## NbPt12Zn3 [P4/mmm, #123]
r2SCAN results
number of electrons in occupied 4d states per Nb atom: 4.1
Nb 4d-band center vs. EF (occupied states): -3.92 eV
number of electrons in occupied 5d states per Pt atom: 9.0
Pt 5d-band center vs. EF (occupied states): -3.49 eV
number of electrons in occupied 3d states per Zn atom: 10
Zn 3d-band center vs. EF (occupied states): -7.07 eV